First-principles data

chromium(II) orthophosphate (Cr$_{3}$(PO$_{4}$)$_{2}$) [P$\bar{1}$, triclinic] / r2SCAN+U / electron DOS effective mass 11 m0 / N$_{c}$ at 300 K 8.8e+20 per cm³ / separation between the lowest conduction band and the next one of the same spin 0.03 eV / hole effective mass 9.2 m0 / m$_{h}$* (DOS) 7.5 m0 / effective density of states at the valence band edge at 300 K 5.2e+20 per cm³
CoP$_{4}$O$_{12}$ [P$\bar{1}$, triclinic] / r2SCAN+U / electron DOS effective mass 6.2 m0 / N$_{c}$ at 300 K 3.8e+20 per cm³ / separation between the lowest conduction band and the next one of the same spin 0.00 eV / exchange splitting between the conduction band minima of the two spin channels 0.39 eV / hole effective mass 4.1 m0 / m$_{h}$* (DOS) 4.4 m0
La$_{5}$Sr$_{3}$Li$_{3}$O$_{12}$ [Pm, monoclinic] / r2SCAN / electron DOS effective mass 1.3 m0 / N$_{c}$ at 300 K 3.7e+19 per cm³ / energy distance from the lowest conduction band to the next 0.56 eV / hole effective mass 6.5 m0 / m$_{h}$* (DOS) 5.3 m0 / effective density of states at the valence band edge at 300 K 3.1e+20 per cm³
TaInBaO$_{5}$ [C2/c, monoclinic] / r2SCAN / electron DOS effective mass 0.49 m0 / N$_{c}$ at 300 K 8.5e+18 per cm³ / energy distance from the lowest conduction band to the next 0.99 eV / hole effective mass 3.7 m0 / m$_{h}$* (DOS) 6.0 m0 / effective density of states at the valence band edge at 300 K 3.6e+20 per cm³
Na3La2ScSe6 [C2/m] / r2SCAN+rVV10 / electron DOS effective mass 1.1 m0 / N$_{c}$ at 300 K 2.9e+19 per cm³ / energy distance from the lowest conduction band to the next 0.23 eV / hole effective mass 1.4 m0 / m$_{h}$* (DOS) 4.0 m0 / effective density of states at the valence band edge at 300 K 2e+20 per cm³
MoMnMg$_{2}$O$_{6}$ [P1, triclinic] / r2SCAN+U / electron DOS effective mass 2.4 m0 / N$_{c}$ at 300 K 9.4e+19 per cm³ / separation between the lowest conduction band and the next one of the same spin 0.68 eV / exchange splitting between the conduction band minima of the two spin channels 1.20 eV / hole effective mass 1.6 m0 / m$_{h}$* (DOS) 1.6 m0
BiAsSe$_{3}$ [P2$_{1}$/m, monoclinic] / r2SCAN+rVV10 / electron DOS effective mass 0.45 m0 / N$_{c}$ at 300 K 7.5e+18 per cm³ / energy distance from the lowest conduction band to the next 0.13 eV / hole effective mass 0.66 m0 / m$_{h}$* (DOS) 1.3 m0 / effective density of states at the valence band edge at 300 K 3.6e+19 per cm³
MnAt$_{2}$ [P$\bar{3}$m1, trigonal] / r2SCAN+rVV10 / electron DOS effective mass 5.3 m0 / N$_{c}$ at 300 K 3.1e+20 per cm³ / separation between the lowest conduction band and the next one of the same spin 0.00 eV / hole effective mass 1.0 m0 / m$_{h}$* (DOS) 2.3 m0 / effective density of states at the valence band edge at 300 K 8.9e+19 per cm³
TiAg$_{2}$SiO$_{5}$ [P4/nmm, tetragonal] / r2SCAN / electron DOS effective mass 0.55 m0 / N$_{c}$ at 300 K 1e+19 per cm³ / energy distance from the lowest conduction band to the next 0.86 eV / hole effective mass 1.3 m0 / m$_{h}$* (DOS) 1.3 m0 / effective density of states at the valence band edge at 300 K 3.7e+19 per cm³
YAG (yttrium aluminium garnet) / r2SCAN / electron DOS effective mass 1.1 m0 / N$_{c}$ at 300 K 2.9e+19 per cm³ / energy distance from the lowest conduction band to the next 0.24 eV / hole effective mass 3.5 m0 / m$_{h}$* (DOS) 5.4 m0 / effective density of states at the valence band edge at 300 K 3.2e+20 per cm³
AlInZnTe$_{2}$Se$_{2}$ [C2, monoclinic] / r2SCAN+rVV10 / electron DOS effective mass 0.20 m0 / N$_{c}$ at 300 K 2.2e+18 per cm³ / energy distance from the lowest conduction band to the next 0.62 eV / hole effective mass 0.42 m0 / m$_{h}$* (DOS) 2.1 m0 / effective density of states at the valence band edge at 300 K 7.6e+19 per cm³
TaFeLaCaO$_{6}$ [Pc, monoclinic] / r2SCAN+U / electron DOS effective mass 8.8 m0 / N$_{c}$ at 300 K 6.5e+20 per cm³ / separation between the lowest conduction band and the next one of the same spin 0.00 eV / hole effective mass 9.5 m0 / m$_{h}$* (DOS) 14 m0 / effective density of states at the valence band edge at 300 K 1.3e+21 per cm³
zircon-type praseodymium vanadate / r2SCAN / electron DOS effective mass 1.1 m0 / N$_{c}$ at 300 K 2.9e+19 per cm³ / energy distance from the lowest conduction band to the next 0.73 eV / hole effective mass 4.1 m0 / m$_{h}$* (DOS) 8.1 m0 / effective density of states at the valence band edge at 300 K 5.8e+20 per cm³
Ag3VSe4 [P-43m] / r2SCAN+rVV10 / electron DOS effective mass 12 m0 / N$_{c}$ at 300 K 1e+21 per cm³ / energy distance from the lowest conduction band to the next 0.00 eV / hole effective mass 0.69 m0 / m$_{h}$* (DOS) 1.8 m0 / effective density of states at the valence band edge at 300 K 6.3e+19 per cm³
zinc pyroarsenate (Zn$_{2}$As$_{2}$O$_{7}$) [C2/c, monoclinic] / r2SCAN / electron DOS effective mass 0.33 m0 / N$_{c}$ at 300 K 4.8e+18 per cm³ / energy distance from the lowest conduction band to the next 2.01 eV / hole effective mass 1.9 m0 / m$_{h}$* (DOS) 3.2 m0 / effective density of states at the valence band edge at 300 K 1.5e+20 per cm³
RbCmSe4 [P4/nbm] / r2SCAN+rVV10 / electron DOS effective mass 2.1 m0 / N$_{c}$ at 300 K 7.8e+19 per cm³ / separation between the lowest conduction band and the next one of the same spin 0.22 eV / hole effective mass 0.59 m0 / m$_{h}$* (DOS) 1.3 m0 / effective density of states at the valence band edge at 300 K 3.7e+19 per cm³
Cs$_{2}$TeF$_{6}$ [P$\bar{3}$m1, trigonal] / r2SCAN / electron DOS effective mass 4.1 m0 / N$_{c}$ at 300 K 2.1e+20 per cm³ / energy distance from the lowest conduction band to the next 0.74 eV / hole effective mass 13 m0 / m$_{h}$* (DOS) 22 m0 / effective density of states at the valence band edge at 300 K 2.5e+21 per cm³
LuBi2O4Cl [P4/mmm] / r2SCAN / electron DOS effective mass 0.29 m0 / N$_{c}$ at 300 K 3.9e+18 per cm³ / energy distance from the lowest conduction band to the next 2.29 eV / hole effective mass 1.0 m0 / m$_{h}$* (DOS) 2.1 m0 / effective density of states at the valence band edge at 300 K 7.8e+19 per cm³
Mn$_{3}$LiFr$_{2}$F$_{12}$ [R$\bar{3}$, rhombohedral] / r2SCAN+U / electron DOS effective mass 7.3 m0 / N$_{c}$ at 300 K 5e+20 per cm³ / separation between the lowest conduction band and the next one of the same spin 0.08 eV / exchange splitting between the conduction band minima of the two spin channels 1.92 eV / hole effective mass 3.1 m0 / m$_{h}$* (DOS) 2.2 m0
NaF$_{2}$ [Immm, orthorhombic] / r2SCAN / electron DOS effective mass 10 m0 / N$_{c}$ at 300 K 8e+20 per cm³ / hole effective mass 1.7 m0 / m$_{h}$* (DOS) 14 m0 / effective density of states at the valence band edge at 300 K 1.4e+21 per cm³ / energy offset ΔE to the next same-spin valence band 0.01 eV
Tl$_{3}$NaF$_{6}$ [Fm$\bar{3}$m, cubic] / r2SCAN / electron DOS effective mass 2.5 m0 / N$_{c}$ at 300 K 1e+20 per cm³ / energy distance from the lowest conduction band to the next 1.59 eV / hole effective mass 2.2 m0 / m$_{h}$* (DOS) 16 m0 / effective density of states at the valence band edge at 300 K 1.6e+21 per cm³
Cs3KCd2Cl8 [P-3m1] / r2SCAN+rVV10 / electron DOS effective mass 0.49 m0 / N$_{c}$ at 300 K 8.6e+18 per cm³ / energy distance from the lowest conduction band to the next 0.93 eV / hole effective mass 3.8 m0 / m$_{h}$* (DOS) 5.7 m0 / effective density of states at the valence band edge at 300 K 3.4e+20 per cm³
cupric selenate (CuSeO$_{4}$) [C222$_{1}$, orthorhombic] / r2SCAN / electron DOS effective mass 8.2 m0 / N$_{c}$ at 300 K 5.9e+20 per cm³ / separation between the lowest conduction band and the next one of the same spin 0.00 eV / exchange splitting between the conduction band minima of the two spin channels 1.83 eV / hole effective mass 4.2 m0 / m$_{h}$* (DOS) 3.2 m0
FeMnCl$_{5}$ [C2/c, monoclinic] / r2SCAN+U+rVV10 / electron DOS effective mass 3.7 m0 / N$_{c}$ at 300 K 1.8e+20 per cm³ / separation between the lowest conduction band and the next one of the same spin 0.01 eV / exchange splitting between the conduction band minima of the two spin channels 2.70 eV / hole effective mass 1.1 m0 / m$_{h}$* (DOS) 0.88 m0
GeSiON$_{2}$ [P2$_{1}$, monoclinic] / r2SCAN / electron DOS effective mass 0.42 m0 / N$_{c}$ at 300 K 6.9e+18 per cm³ / energy distance from the lowest conduction band to the next 1.53 eV / hole effective mass 4.0 m0 / m$_{h}$* (DOS) 7.3 m0 / effective density of states at the valence band edge at 300 K 4.9e+20 per cm³
AuRbCsSb [P2$_{1}$/m, monoclinic] / r2SCAN+rVV10 / electron DOS effective mass 0.57 m0 / N$_{c}$ at 300 K 1.1e+19 per cm³ / energy distance from the lowest conduction band to the next 0.46 eV / hole effective mass 2.1 m0 / m$_{h}$* (DOS) 2.5 m0 / effective density of states at the valence band edge at 300 K 1e+20 per cm³
Mg$_{4}$KSb$_{3}$ [P4/mmm, tetragonal] / r2SCAN+rVV10 / electron DOS effective mass 0.42 m0 / N$_{c}$ at 300 K 6.9e+18 per cm³ / energy distance from the lowest conduction band to the next 0.88 eV / hole effective mass 0.55 m0 / m$_{h}$* (DOS) 1.4 m0 / effective density of states at the valence band edge at 300 K 4.2e+19 per cm³
gadolinium digermanate (Gd$_{2}$Ge$_{2}$O$_{7}$) [C2/m, monoclinic] / r2SCAN / electron DOS effective mass 0.48 m0 / N$_{c}$ at 300 K 8.4e+18 per cm³ / separation between the lowest conduction band and the next one of the same spin 0.53 eV / hole effective mass 3.5 m0 / m$_{h}$* (DOS) 5.5 m0 / effective density of states at the valence band edge at 300 K 3.3e+20 per cm³
Bi$_{6}$GeTe$_{10}$ [R$\bar{3}$m, rhombohedral] / r2SCAN+rVV10 / electron DOS effective mass 0.41 m0 / N$_{c}$ at 300 K 6.6e+18 per cm³ / energy distance from the lowest conduction band to the next 0.01 eV / hole effective mass 0.29 m0 / m$_{h}$* (DOS) 0.30 m0 / effective density of states at the valence band edge at 300 K 4.2e+18 per cm³
Fr3CmSb2O6 [P-3m1] / r2SCAN / electron DOS effective mass 3.4 m0 / N$_{c}$ at 300 K 1.5e+20 per cm³ / separation between the lowest conduction band and the next one of the same spin 0.00 eV / hole effective mass 1.7 m0 / m$_{h}$* (DOS) 1.7 m0 / effective density of states at the valence band edge at 300 K 5.8e+19 per cm³
Sr$_{3}$LaC$_{2}$N$_{4}$F$_{5}$ [Cm, monoclinic] / r2SCAN / electron DOS effective mass 4.6 m0 / N$_{c}$ at 300 K 2.5e+20 per cm³ / energy distance from the lowest conduction band to the next 0.06 eV / hole effective mass 3.6 m0 / m$_{h}$* (DOS) 3.4 m0 / effective density of states at the valence band edge at 300 K 1.5e+20 per cm³
PbFCl-type praseodymium oxide chloride [P4/nmm, tetragonal] / r2SCAN / electron DOS effective mass 0.53 m0 / N$_{c}$ at 300 K 9.6e+18 per cm³ / energy distance from the lowest conduction band to the next 0.44 eV / hole effective mass 2.7 m0 / m$_{h}$* (DOS) 14 m0 / effective density of states at the valence band edge at 300 K 1.3e+21 per cm³